We ran transition-state theory on r²SCAN+rVV10 on the reaction Si-H* + Mo(PhEt)2 → Si-Mo(PhEt)(PhEt·H)* (Mo(PhEt)2 = bis(ethylbenzene)molybdenum) on H-capped silicon (100)-(2×1) surface, one H on each atom of the dimers (at a gas pressure of 10 Pa, in a 1.18 nm² simulation cell) (remark: this method missed its lab check on sticking probabilities; a lower path may exist; a structure isn't fully relaxed; an electron probably moves on adsorption; crowded by its periodic images; the product can fall back, so it assumes a further step that takes 1 s; the saddle may be that of another motion) and found that its log10 of net reaction events per site per second at 150 °C, disregarding competing reactions is -17.9, its log10 of net reaction events per site per second at 250 °C, disregarding competing reactions is -17.4, its log10 of net reaction events per site per second at 350 °C, disregarding competing reactions is -17.0 and its log10 of net reaction events per site per second at 450 °C, disregarding competing reactions is -16.7. When the reaction FC6H4NH2 → C6H5FN* + H* (by N-H scission) on amorphous Al₂O₃ with 7.2 OH per 100 Å² of surface (at a gas pressure of 10 Pa, in a 1.11 nm² simulation cell) is calculated with transition-state theory on HSE06-D3(BJ)//r²SCAN+rVV10 (remark: r2SCAN+rVV10 missed its lab check on sticking probabilities; one patch of a glass that a learned potential made; the product can fall back, so it assumes a further step that takes 1 s; the slab has a lower form; with estimated vibrations), the log10 of net reaction events per site per second at 150 °C, disregarding competing reactions is -11.4, the log10 of net reaction events per site per second at 250 °C, disregarding competing reactions is -10.4, the log10 of net reaction events per site per second at 350 °C, disregarding competing reactions is -11.1 and the log10 of net reaction events per site per second at 450 °C, disregarding competing reactions is -11.6. We ran transition-state theory on rev-vdW-DF2//r²SCAN+rVV10 on the reaction N-H* + HfCl4 → N-HfCl3* + HCl at a full inhibitor layer of pivalic acid (bound by tBuCOOH + NH2* → C5H9O2* + NH3; 3.4 per nm²), less one molecule per cell, on amorphous Si₃N₄, surface groups: 4.3 NH₂/nm² + 4.3 NH/nm² (at a gas pressure of 10 Pa, in a 1.16 nm² simulation cell) (remark: not checked against measurements; from a constrained structure, not a true saddle; its edge-sharing tetrahedra may be unusually reactive; one patch of a glass that a learned potential made; the slab has a lower form; the true top may be higher; with estimated vibrations) and found that its log10 of net reaction events per site per second at 150 °C, disregarding competing reactions is -10.5, its log10 of net reaction events per site per second at 250 °C, disregarding competing reactions is -8.8 and its log10 of net reaction events per site per second at 350 °C, disregarding competing reactions is -7.7. When the reaction C6H15O3Si* + H2O → Si(nPr)(OMe)3 + OH* at a full inhibitor layer of trimethoxy(propyl)silane (bound by Si(nPr)(OMe)3 → SiC6H15O3* + ½ H2; 1.9 per nm²) on Ru (0001), bare (at a gas pressure of 10 Pa, in a 1.57 nm² simulation cell) is calculated with transition-state theory on rev-vdW-DF2//r²SCAN+rVV10 (remark: r2SCAN+rVV10 missed its lab check on layers' densities and losses; the loss may only thin the layer), the log10 of net reaction events per site per second at 150 °C, disregarding competing reactions is -7.5, the log10 of net reaction events per site per second at 250 °C, disregarding competing reactions is -6.0, the log10 of net reaction events per site per second at 350 °C, disregarding competing reactions is -5.0 and the log10 of net reaction events per site per second at 450 °C, disregarding competing reactions is -4.2. We ran transition-state theory on optB88-vdW//r²SCAN+rVV10 on the reaction O-H* + Ge2H6 → O-GeH2(GeH3)* + H2 on a-SiO₂ in the dried state (surface concentration of free OH: 1.4/nm²) with Si sites that are strained and exposed (at a gas pressure of 10 Pa, in a 1.45 nm² simulation cell) (remark: r2SCAN+rVV10 missed its lab check on sticking probabilities; one patch of a glass that a learned potential made; the slab has a lower form; with estimated vibrations) and found that its log10 of net reaction events per site per second at 150 °C, disregarding competing reactions is -15.3, its log10 of net reaction events per site per second at 250 °C, disregarding competing reactions is -12.5, its log10 of net reaction events per site per second at 350 °C, disregarding competing reactions is -10.6 and its log10 of net reaction events per site per second at 450 °C, disregarding competing reactions is -9.2. We ran transition-state theory on optB88-vdW//r²SCAN+rVV10 on the reaction O-H* + SiMe2(tBu)(NMe2) → O-SiMe2(tBu)* + HNMe2 (SiMe2(tBu)(NMe2) = (tert-butyl)(dimethylamino)dimethylsilane) on amorphous HfO₂ with 6.7 OH per 100 Å² of surface (at a gas pressure of 10 Pa, in a 1.19 nm² simulation cell) (remark: r2SCAN+rVV10 missed its lab check on sticking probabilities; one patch of a glass that a learned potential made) and found that its log10 of net reaction events per site per second at 150 °C, disregarding competing reactions is -6.4, its log10 of net reaction events per site per second at 250 °C, disregarding competing reactions is -6.0, its log10 of net reaction events per site per second at 350 °C, disregarding competing reactions is -5.7 and its log10 of net reaction events per site per second at 450 °C, disregarding competing reactions is -5.5. We ran transition-state theory on rev-vdW-DF2//r²SCAN+rVV10 on the reaction Mo(NMe2)4 → C8H23MoN4* + H* (by C-H scission; Mo(NMe2)4 = tetrakis(dimethylamido)molybdenum) at a full inhibitor layer of acetylacetone (enol) (bound by Hacac → C5H7O2* + ½ H2; 2.7 per nm²) on W (110), bare (at a gas pressure of 10 Pa, in a 1.48 nm² simulation cell) (remark: not checked against measurements; a product has no bond to the surface, and might desorb; assumes that the H is carried off; with estimated vibrations) and found that its log10 of net reaction events per site per second at 150 °C, disregarding competing reactions is -19.8, its log10 of net reaction events per site per second at 250 °C, disregarding competing reactions is -17.2 and its log10 of net reaction events per site per second at 350 °C, disregarding competing reactions is -15.4. We ran transition-state theory on rev-vdW-DF2//r²SCAN+rVV10 on the reaction [C4H9S]* + HfCp(NMe2)3 → NMe2* + [C4H9S]Hf(C5H5)(NMe2)2* (HfCp(NMe2)3 = (cyclopentadienyl)tris(dimethylamido)hafnium) at a full inhibitor layer of diethyl sulfide (bound by Et2S → C4H9S* + ½ H2; 2.7 per nm²) on Cu (111), bare (at a gas pressure of 10 Pa, in a 1.48 nm² simulation cell) (remark: not checked against measurements; an unconfirmed saddle; the product can fall back, so it assumes a further step that takes 1 s; with estimated vibrations) and found that its log10 of net reaction events per site per second at 150 °C, disregarding competing reactions is -28.1, its log10 of net reaction events per site per second at 250 °C, disregarding competing reactions is -25.7 and its log10 of net reaction events per site per second at 350 °C, disregarding competing reactions is -24.1. When the reaction Mo(PhEt)2 → Mo(PhEt)* + PhEt* (Mo(PhEt)2 = bis(ethylbenzene)molybdenum) at a full inhibitor layer of butanal (bound by butanal → C4H7O* + ½ H2; 5.9 per nm²), less one molecule per cell, on Mo (110), bare (at a gas pressure of 10 Pa, in a 1.54 nm² simulation cell) is calculated with transition-state theory on optB88-vdW//r²SCAN+rVV10 (remark: not checked against measurements; a structure isn't fully relaxed; from a constrained structure, not a true saddle; the final products' energy is unknown; the inhibitors move aside, over an unknown barrier; with estimated vibrations), the log10 of net reaction events per site per second at 150 °C, disregarding competing reactions is -86.1, the log10 of net reaction events per site per second at 250 °C, disregarding competing reactions is -69.8 and the log10 of net reaction events per site per second at 350 °C, disregarding competing reactions is -58.7. When the reaction Mo(CO)6 → Mo(CO)5* + CO on F-terminated TiN(111) (a full F monolayer on the sites of the next N layer) (at a gas pressure of 10 Pa, in a 0.93 nm² simulation cell) is calculated with transition-state theory on r²SCAN+rVV10 (remark: this method missed its lab check on sticking probabilities; the saddle may be that of another motion), the log10 of net reaction events per site per second at 150 °C, disregarding competing reactions is -13.5, the log10 of net reaction events per site per second at 250 °C, disregarding competing reactions is -10.7, the log10 of net reaction events per site per second at 350 °C, disregarding competing reactions is -8.7 and the log10 of net reaction events per site per second at 450 °C, disregarding competing reactions is -7.3.